{"compound": "(101) surface of α-cristobalite SiO2 with 4.9 Q³ silanols per nm²", "system": "reaction OH* + AcOH → OAc* + H2O (surface group's replacement), lateral cell size 1.63 nm²", "method": "transition-state theory on HSE06-D3(BJ)//r2SCAN+rVV10", "remark": "not checked against measurements", "log10 of the rate constant of crossing the barrier in s⁻¹ (from the adsorbed state, 300 °C)": 1.1, "log10 of the rate constant of crossing the barrier in s⁻¹ (from the adsorbed state, 400 °C)": 2.8}
{"compound": "rutile SnO2(110), hydroxylated with 4.7 terminal OH/nm² and 4.7 bridging OH/nm²", "system": "reaction O-H* + O-SnI3* → (O)2SnI2* + HI (later ligand exchange; following O-H* + SnI4 → O-SnI3* + HI; the grafted Sn is bonded to one O and one OH of the surface), lateral cell area of 1.29 nm²", "method": "transition-state theory on RPBE//r2SCAN+rVV10", "remark": "r2SCAN+rVV10 missed its lab check on barriers; a lower path may exist; sensitive to the slab's thickness; the saddle may be that of another motion", "log10 of the rate constant of crossing the barrier in s⁻¹ (100 °C)": -0.8, "log10 of the rate constant of crossing the barrier in s⁻¹ (200 °C)": 2.1, "log10 of the rate constant of crossing the barrier in s⁻¹ (300 °C)": 4.1, "log10 of the rate constant of crossing the barrier in s⁻¹ (400 °C)": 5.5}
{"compound": "(0001) surface of LaF3", "system": "ligand transfer F* + Al(C2H5)3 → C2H5* + AlF(C2H5)2, which hands C2H5 to a top La atom (originally bonded to 9 F), A = 1.33 nm² per surface cell", "method": "transition-state theory on r2SCAN+rVV10", "remark": "this method missed its lab check on barriers; a higher saddle may lie on the way; a lower path may exist; the products lie above the transition state", "log10 of the rate constant of crossing the barrier in s⁻¹ (from the adsorbed state, 150 °C)": -6.2, "log10 of the rate constant of crossing the barrier in s⁻¹ (from the adsorbed state, 250 °C)": -2.7, "log10 of the rate constant of crossing the barrier in s⁻¹ (from the adsorbed state, 350 °C)": -0.2}
{"compound": "monoclinic HfO2(-111) hydroxylated to 2.3 terminal OH/nm² and 2.3 bridging OH/nm²", "system": "reaction OH* + tBuOH → OtBu* + H2O (surface group's replacement), lateral cell size 1.31 nm²", "method": "transition-state theory on r2SCAN+rVV10", "remark": "not checked against measurements; a lower path may exist; the barrier may be largely the molecule's release from another site; the products lie above the transition state", "log10 of the rate constant of crossing the barrier in s⁻¹ (from the adsorbed state, 100 °C)": 8.4, "log10 of the rate constant of crossing the barrier in s⁻¹ (from the adsorbed state, 200 °C)": 9.4, "log10 of the rate constant of crossing the barrier in s⁻¹ (from the adsorbed state, 300 °C)": 10.1, "log10 of the rate constant of crossing the barrier in s⁻¹ (from the adsorbed state, 400 °C)": 10.5}
{"compound": "otherwise clean AlN(10-10)", "system": "reaction GaCl2* → GaCl* + Cl* (decomposition of an adsorbed fragment; the group's Cl moves to a surface Al atom that is three or more bonds from its site, and its Ga atom bonds to a surface N atom that is two bonds from its site) at two bonded surface atoms (Al-H and N-GaCl2), 1.23 nm² cell", "method": "transition-state theory on rev-vdW-DF2//r2SCAN+rVV10", "remark": "r2SCAN+rVV10 missed its lab check on barriers; the surface rearranged as it relaxed", "log10 of the rate constant of crossing the barrier in s⁻¹ (from the start of the path, 1100 °C)": 12.1, "log10 of the rate constant of crossing the barrier in s⁻¹ (from the start of the path, 1350 °C)": 12.2, "log10 of the rate constant of crossing the barrier in s⁻¹ (from the start of the path, 1600 °C)": 12.2}
{"compound": "wurtzite ZnO(10-10), hydroxylated with 3.0 nm⁻² terminal OH, 3.0 nm⁻² bridging OH and 3.0 nm⁻² H2O", "system": "reaction O-H* + AlCl3 → O-AlCl2* + HCl (first ligand exchange), lateral cell area of 1.34 nm²", "method": "transition-state theory on rev-vdW-DF2//r2SCAN+rVV10", "remark": "r2SCAN+rVV10 missed its lab check on barriers; other bonds change too; the products lie above the transition state", "log10 of the rate constant of crossing the barrier in s⁻¹ (from an intermediate, 100 °C)": 6.5, "log10 of the rate constant of crossing the barrier in s⁻¹ (from an intermediate, 200 °C)": 8.0, "log10 of the rate constant of crossing the barrier in s⁻¹ (from an intermediate, 300 °C)": 9.0, "log10 of the rate constant of crossing the barrier in s⁻¹ (from an intermediate, 400 °C)": 9.7}
{"compound": "GaSb (110) surface, otherwise clean", "system": "reaction C2H5* + H* → C2H6(g) (recombinative desorption) at two top atoms that face each other across a trough (Ga-C2H5 and Sb-H), lateral cell area of 1.58 nm²", "method": "transition-state theory on rev-vdW-DF2//r2SCAN+rVV10", "remark": "r2SCAN+rVV10 missed its lab check on barriers", "log10 of the rate constant of crossing the barrier in s⁻¹ (400 °C)": 5.9, "log10 of the rate constant of crossing the barrier in s⁻¹ (550 °C)": 7.1, "log10 of the rate constant of crossing the barrier in s⁻¹ (700 °C)": 8.0}
{"compound": "bare Ge(100), with buckled dimers (p(2×2))", "system": "reaction SiCl3* → SiCl2* + Cl* (further dissociation; following Si2Cl6 → SiCl3* + SiCl3*; the grafted Si is bonded to one Ge of the surface; SiCl3 = trichlorosilyl), 1.28 nm² cell", "method": "transition-state theory on HSE06-D3(BJ)//r2SCAN+rVV10", "remark": "not checked against measurements; the saddle may be that of another motion", "log10 of the rate constant of crossing the barrier in s⁻¹ (100 °C)": -2.4, "log10 of the rate constant of crossing the barrier in s⁻¹ (200 °C)": 1.0, "log10 of the rate constant of crossing the barrier in s⁻¹ (300 °C)": 3.1, "log10 of the rate constant of crossing the barrier in s⁻¹ (400 °C)": 4.7}
{"compound": "β-Si3N4(0001) surface with 6.0 OH groups and 6.0 NH groups per nm²", "system": "etch step (*N)2(*NH)Si(OH) + H2O(g) + H2O(g) → (*N)(*NH)Si(OH)2 + *NH + H2O(g) (H2O breaking the Si-N back bond (to *N), with a second H2O as the proton's relay), 1.50 nm² slab model", "method": "transition-state theory on r2SCAN+rVV10", "remark": "this method missed its lab check on barriers; the surface is metastable, as it has a lower form", "log10 of the rate constant of crossing the barrier in s⁻¹ (from the adsorbed state, 25 °C)": -22.1, "log10 of the rate constant of crossing the barrier in s⁻¹ (from the adsorbed state, 250 °C)": -7.8, "log10 of the rate constant of crossing the barrier in s⁻¹ (from the adsorbed state, 600 °C)": -0.2}
{"compound": "TiN(111), with a full layer of NH in the places of the next N", "system": "reaction N-TiBr3* + NH3 → N-TiBr2(NH2)* + HBr (co-reactant's ligand exchange; following N-H* + TiBr4 → N-TiBr3* + HBr; the grafted Ti is bonded to one N and two NH of the surface), 0.93 nm² cell", "method": "transition-state theory on RPBE//r2SCAN+rVV10", "remark": "r2SCAN+rVV10 missed its lab check on barriers; a higher saddle may lie on the way; a lower path may exist", "log10 of the rate constant of crossing the barrier in s⁻¹ (from the adsorbed state, 300 °C)": -0.5, "log10 of the rate constant of crossing the barrier in s⁻¹ (from the adsorbed state, 400 °C)": 1.4}
{"compound": "hydroxylated cubic bixbyite In2O3(111) with 3.4 bridging OH groups per nm²", "system": "reaction O-H* + SnMe(NMe2)3 → O-SnMe(NMe2)2* + HNMe2 (first ligand exchange), lateral cell area of 1.78 nm²", "method": "transition-state theory on r2SCAN+rVV10", "remark": "this method missed its lab check on barriers; a barrierless path may exist; the products lie above the transition state; the saddle may be that of another motion", "log10 of the rate constant of crossing the barrier in s⁻¹ (from an intermediate, 100 °C)": 11.1, "log10 of the rate constant of crossing the barrier in s⁻¹ (from an intermediate, 200 °C)": 11.4, "log10 of the rate constant of crossing the barrier in s⁻¹ (from an intermediate, 300 °C)": 11.7, "log10 of the rate constant of crossing the barrier in s⁻¹ (from an intermediate, 400 °C)": 11.8}
{"compound": "hydroxylated (001) surface of anatase TiO2, bearing 4.7 terminal OH groups per square nanometre", "system": "reaction O-H* + O-TiF3* → (O)2TiF2* + HF (later ligand exchange; following O-H* + TiF4 → O-TiF3* + HF; the grafted Ti is bonded to one O and one OH of the surface), lateral cell area of 1.28 nm²", "method": "transition-state theory on r2SCAN+rVV10", "remark": "this method missed its lab check on barriers; the products lie above the transition state", "log10 of the rate constant of crossing the barrier in s⁻¹ (100 °C)": 5.0, "log10 of the rate constant of crossing the barrier in s⁻¹ (200 °C)": 6.7, "log10 of the rate constant of crossing the barrier in s⁻¹ (300 °C)": 7.8, "log10 of the rate constant of crossing the barrier in s⁻¹ (400 °C)": 8.6}
{"compound": "unpassivated Al(111) surface", "system": "reaction TiCl3* → TiCl2* + Cl* (further dissociation; following TiCl4 → TiCl3* + Cl*; the grafted Ti is bonded to three Al of the surface), lateral cell area of 1.10 nm²", "method": "transition-state theory on r2SCAN+rVV10", "remark": "not checked against measurements; a lower path may exist", "log10 of the rate constant of crossing the barrier in s⁻¹ (from the start of the path, 100 °C)": 5.6, "log10 of the rate constant of crossing the barrier in s⁻¹ (from the start of the path, 200 °C)": 7.1, "log10 of the rate constant of crossing the barrier in s⁻¹ (from the start of the path, 300 °C)": 8.1, "log10 of the rate constant of crossing the barrier in s⁻¹ (from the start of the path, 400 °C)": 8.8}
{"compound": "otherwise H-terminated 3C-SiC(001)-(2×1) surface", "system": "reaction SiH2Cl* + H* → SiH2* + HCl(g) (elimination from an adsorbed fragment; the group's Cl leaves with the other site's H, and its Si atom bonds to that site) at the two atoms of one dimer (Si-SiH2Cl and Si-H), lateral cell area of 1.52 nm²", "method": "transition-state theory on r2SCAN+rVV10", "remark": "not checked against measurements; a higher saddle may lie on the way; other bonds change too", "log10 of the rate constant of crossing the barrier in s⁻¹ (1100 °C)": 4.2, "log10 of the rate constant of crossing the barrier in s⁻¹ (1350 °C)": 5.8, "log10 of the rate constant of crossing the barrier in s⁻¹ (1600 °C)": 6.9}
{"compound": "Ti(0001) whose terrace holds 0.8 Br atoms per nm²", "system": "etch step *Ti + *Br → TiBr(g) (the Ti is an adatom, and takes Br from the terrace), A = 1.19 nm² per surface cell", "method": "transition-state theory on rev-vdW-DF2//r2SCAN+rVV10", "remark": "not checked against measurements; its electronic state is in doubt; r2SCAN+rVV10's magnetism here may be an artefact; the products lie above the transition state; the saddle may be that of another motion", "log10 of the rate constant of crossing the barrier in s⁻¹ (25 °C)": 10.5, "log10 of the rate constant of crossing the barrier in s⁻¹ (250 °C)": 11.3, "log10 of the rate constant of crossing the barrier in s⁻¹ (600 °C)": 11.6}
{"compound": "bare Rh(111)", "system": "reaction RuO4 → RuO3* + O* (dissociative adsorption), 0.99 nm² cell", "method": "transition-state theory on r2SCAN+rVV10", "remark": "this method missed its lab check on barriers; a barrierless path may exist; r2SCAN+rVV10's magnetism here may be an artefact", "log10 of the rate constant of crossing the barrier in s⁻¹ (from the adsorbed state, 100 °C)": 4.7, "log10 of the rate constant of crossing the barrier in s⁻¹ (from the adsorbed state, 200 °C)": 6.4, "log10 of the rate constant of crossing the barrier in s⁻¹ (from the adsorbed state, 300 °C)": 7.5, "log10 of the rate constant of crossing the barrier in s⁻¹ (from the adsorbed state, 400 °C)": 8.3}